Computed values

[hybrid DFT (HSE06)] Sr6BiAl(BO3)6 (space group R-3): theoretical least direct gap = 5.59 eV
[hybrid DFT (HSE06)] Sr₆CdHf(BO₃)₆ (space group R-3, no. 148): theoretical least direct gap = 6.09 eV, theoretical band gap with spin-orbit coupling = 6.01 eV
[a hydrogen-like model (on r²SCAN+rVV10's band mass)] Hg2Cd2ZnSe5 (space group I-4m2), interstitial H (remark: a hydrogen-like estimate): defect's deepest level, from the nearer band edge = 0.00 eV, defect's donor level, below the conduction-band bottom = 0.00 eV
[DFT (r2SCAN)] MgZr (space group P4/mmm): density = 4.27 g/cm³, energy above competing phases = 98 meV/atom, cohesive energy = 3.63 eV/atom, states at Fermi level = 0.69 per eV per atom
[DFT (r2SCAN)] Mo₂₄AuSi₇ (space group Im-3, no. 204): volume = 14.7 Å³ per atom
[DFT (r2SCAN)] Pd₉ZnSb₂ (space group P4/mmm, no. 123): volume = 15.7 Å³ per atom
[hybrid DFT (HSE06)] CrSnSbO₆ (space group P4₂nm, no. 102): energy of formation = -1.79 eV per atom
[evGW0] CsHf₂Sb₃O₁₂ (space group R-3c, no. 167): theoretical band gap = 6.20 eV
[the study of doping limits (r²SCAN+rVV10, against HSE06's band edges)] Ge₂Sb₂Se₅ (space group P2₁/m, no. 11): p-type doping limit above the valence-band top = -0.04 eV, n-type doping limit below the conduction-band bottom = 0.53 eV
[DD-r²SCANH with spin-orbit coupling] smithsonite (ZnCO3) (space group R-3c): excess of the least direct gap over the band gap by DD-r2SCANH = 0.95 eV
[r²SCAN+D4] (010)-oriented PtC₈S₄F₁₂ surface (space group P2₁/c, no. 14): surface energy = 0.09 J/m²
[r²SCAN+rVV10] BaY2O4 (space group Pnma), (001) surface: ionization potential = 4.94 eV
[RPBE] (100)-oriented K₂SnS₂ surface (space group P2₁/c, no. 14) (remark: relaxed again to an a axis 11% longer than its try's): adsorption energy of H by RPBE = 1.08 eV
[DFT (r2SCAN)] (110)-oriented SrPt₄P₆ surface (space group C2/c, no. 15) (remark: may be polar): surface energy = 1.36 J/m²
[hybrid DFT (HSE06)] Pr₃Ga₅O₁₂ garnet (remark: 4f levels left out): theoretical least direct gap = 4.88 eV
[r²SCANh] Sr₄TiSn₅O₁₆ (space group Cm, no. 8): net moment = 0.00 μB per atom
[DFT (r2SCAN)] (105)-oriented T′-La₂PdO₄ surface (space group I4/mmm, no. 139): surface energy = 1.06 J/m²
[RPA on RPBE's orbitals, for r²SCAN's lowest face] MoBe₄ (space group I4/mmm, no. 139): surface energy by the RPA = 2.27 J/m²
[DFT (r2SCAN)] YSbSe3 (space group Pnma), (100) surface: ionization potential = 5.72 eV
[rev-vdW-DF2] ZnSnF4 (space group C2): theoretical band gap = 3.39 eV
[DFT (r2SCAN)] TmCoGe2 (space group Cmcm), (110) surface, no spin: surface energy = 1.25 J/m²
[hybrid DFT (HSE06)] Mg3NiO4 (space group Pm-3m): energy of formation = -2.48 eV per atom
[DFT (r2SCAN)] (001)-oriented La₄Mg surface (space group I4/mmm, no. 139): work function = 2.73 eV
[DFT (r2SCAN)] Sc₂MgGa₂ (space group P4/mbm, no. 127): net moment = 0.00 μB per atom
[DFT (r2SCAN)] TmNiGe2 (space group Cmcm): density = 9.05 g/cm³, energy above competing phases = 14 meV/atom, states at Fermi level = 0.36 per eV per atom
[DFT (r2SCAN)] Th₃Ni₃Ge₄ (space group I-43d, no. 220): net moment = 0.00 μB per atom
[DFT (r2SCAN)] Cd₂ZnSe₃ (space group Imm2, no. 44): shear modulus = 19 GPa, Young's modulus = 51 GPa
[DFT (r2SCAN)] (331)-oriented MgZr₈ surface (space group Cmcm, no. 63): work function = 3.73 eV
[r²SCAN, quasi-harmonic to first order] SrAu₂F₈ (space group I422, no. 97): mean linear thermal expansion at 300 K by r2SCAN = 20.4 10⁻⁶/K, mean Grüneisen parameter at 300 K by r2SCAN = 0.89, thermal pressure coefficient at 300 K by r2SCAN = 1.88 MPa/K
[DFT (r2SCAN)] Sc2ZrCo (space group Pnma): theoretical band gap = 0.00 eV
[r²SCAN+rVV10] In₂GeSe₄ (space group I222, no. 23): density = 5.06 g/cm³, energy above competing phases = 126 meV/atom, cohesive energy = 3.32 eV/atom
[DFT (r2SCAN)] CeFe2Al10 (space group Cmcm), (001) surface: surface energy = 1.27 J/m²